cubic ZnTe (F4̄3m), under uniaxial tension along [111], all other stress components relaxed | DFT-r2SCAN | d_min(Zn–Te) at peak stress (neighbor pairs of the unstrained lattice) 2.66 Å | largest separation of initially neighbouring zinc and tellurium atoms at the highest stress reached 2.99 Å